Simulation summary

Crystal & Space group & Case & Functional & Defect formation energy [eV] \\
\hline
CdZn3O4 & P3m1 & neutral Zn vacancy, Zn-rich & DFT-r2SCAN & 5.54 \\
LaAgAs2 & Pbcm & neutral Ag vacancy, Ag-rich & DFT-r2SCAN & 0.84 \\
Y$_{9}$In$_{3}$N$_{2}$ & P$\bar{3}$m1 & Va$_{\mathrm{N}}^{0}$, nitrogen-rich environment & DFT-r2SCAN & 4.46 \\
Ti3GeO8 & C222 & neutral O vacancy, O-rich & DFT-HSE06 & 4.44 \\
Sc4PtTe & Pnma & neutral Pt vacancy, Pt-rich & DFT-r2SCAN & 4.09 \\
Sc$_{5}$NbN$_{6}$ & C2/m & Va$_{\mathrm{N}}^{0}$, nitrogen-rich environment & DFT-r2SCAN & 3.80 \\
Ti6CN2 & P42/mnm & neutral N vacancy, N-rich & DFT-r2SCAN & 4.89 \\
Rb2Cu2SnTe4 & Fmm2 & neutral Cu vacancy, Cu-rich & r²SCAN+rVV10 & 0.19 \\
Ag$_{2}$MgGeO$_{4}$ & I$\bar{4}$ & Va$_{\mathrm{O}}^{0}$, oxygen-rich environment & DFT-r2SCAN & 3.20 \\
CdSc$_{2}$S$_{4}$ thiospinel & - & Va$_{\mathrm{S}}^{0}$, sulfur-rich environment & DFT-r2SCAN & 3.48 \\
Ca$_{2}$InN & Cmcm & Va$_{\mathrm{In}}^{0}$, indium-rich environment & DFT-r2SCAN & 1.37 \\
V$_{2}$Si$_{4}$O$_{11}$ & P$\bar{1}$ & Va$_{\mathrm{O}}^{0}$, oxygen-rich environment & r²SCAN+U & 4.91 \\
stannite copper cadmium germanium selenide & I$\bar{4}$2m & Va$_{\mathrm{Cu}}^{0}$, copper-rich environment & DFT-r2SCAN & 0.25 \\
CaAg$_{2}$Zn$_{3}$ & P6/mmm & Va$_{\mathrm{Ca}}^{0}$, calcium-rich environment & DFT-PBEsol & 2.74 \\
Bi$_2$MgSn & I$\bar{4}$2d & neutral point defect V$_\text{Mg}$, under magnesium-rich conditions & r²SCAN+rVV10 & 1.38 \\
Zn$_{2}$HfO$_{4}$ & C2/m & Va$_{\mathrm{Zn}}^{0}$, zinc-rich environment & DFT-r2SCAN & 6.04 \\
Sr$_{3}$Au$_{4}$Ga$_{4}$ & Immm & Va$_{\mathrm{Ga}}^{0}$, gallium-rich environment & DFT-r2SCAN & 0.96 \\
LuBiO$_{3}$ & R3c & Va$_{\mathrm{O}}^{0}$, oxygen-rich environment & DFT-r2SCAN & 4.73 \\
Pr$_{7}$UN$_{8}$ & Fm$\bar{3}$m & Va$_{\mathrm{N}}^{0}$, nitrogen-rich environment & r²SCAN+rVV10 & 2.97 \\
BaCaCdSe$_{3}$ & Cmcm & Va$_{\mathrm{Se}}^{0}$, selenium-rich environment & DFT-HSE06 & 2.79 \\
MgIn$_{2}$S$_{4}$ (magnesium thioindate) & P4$_{1}$22 & Va$_{\mathrm{In}}^{0}$, indium-rich environment & r²SCAN+rVV10 & 4.97 \\
beta-gadolinium molybdate & P$\bar{4}$2$_{1}$m & Va$_{\mathrm{O}}^{0}$, oxygen-rich environment & DFT-r2SCAN & 5.09 \\
pirquitasite (AZTS) & I$\bar{4}$ & Va$_{\mathrm{Ag}}^{0}$, silver-rich environment & DFT-r2SCAN & 1.02 \\
Li$_{2}$Ta$_{3}$N$_{5}$ & C2/m & Va$_{\mathrm{N}}^{0}$, nitrogen-rich environment & DFT-r2SCAN & 2.83 \\